{"compound": "Cu2PdSn2", "space_group": "No. 187", "method": "HSE06 hybrid DFT", "density of electronic states g(E) within roughly 0.2 eV on either side of the Fermi level [states/eV per atom]": 0.213}
{"compound": "Na2O2Zn", "space_group": "No. 14", "system": "point defect K_Na (site 1 of 2), sublattice concentration 1/16", "method": "DFT (PBEsol)", "theoretical widest gap in the density of states around E_F [eV]": 1.506, "theoretical energy separation between the highest filled and lowest empty states [eV]": 1.506}
{"compound": "PbFCl-type FNdSe", "system": "(100) face, 4.0 Å thick film", "method": "HSE06 hybrid DFT", "maximum local spin moment [Bohr magnetons]": 2.848}
{"compound": "CrS3Th", "space_group": "No. 62", "system": "(100) face, 10.6 Å thick film", "method": "DFT (PBEsol)", "remark": "not the ground state", "mean nearest-neighbor separation [angstrom]": 2.442, "height difference between the highest and lowest nuclei in the film [angstrom]": 9.654, "shortest nearest-neighbor distance [angstrom]": 2.331}